Simulation summary

Compound	System	Method	Remark	Infrared intensity (per cell, field normal to the surface) [km/mol]
α-cristobalite SiO2(101) with 4.9 single silanols per nm²	band of the torsion of OH bonded to Si (one mode per cell) at the reacting site before the step O-MoCl4* + BEt3 → O-MoEtCl3* + BEt2Cl (earlier: MoCl5 binds at O-H and loses Cl as HCl), 1.6 nm² cell	rev-vdW-DF2	not checked against measurements	0.0